Simulation summary

crystal	functional	specific interfacial energy [J/m^2]
Ru on InGaP2(110)	r²SCAN	0.86
TaB$_2$/3C-SiC(110) interface	r²SCAN	2.18
Y$_3$Si$_5$/InAs(110) interface	r²SCAN	-0.18
Pt$_7$Cu/4H-SiC(0001) interface	r²SCAN	-0.79
PdPb2 on Si(111)	r²SCAN	0.47
PdIn/SiGe(100) interface	r²SCAN	0.72
Mg$_2$Au/3C-SiC(100) interface	r²SCAN	1.90
Mo$_3$S$_4$/6H-SiC(000$\bar{1}$) interface	r²SCAN	1.93
Mo3Si on F-terminated diamond(111)	r²SCAN	-3.07
LaPd$_3$/InGaP$_2$(110) interface	r²SCAN	-0.15
LaIr$_5$/ZnO(000$\bar{1}$) interface	r²SCAN	-0.67
VPt$_3$/β-Ga$_2$O$_3$(100) interface	r²SCAN	1.90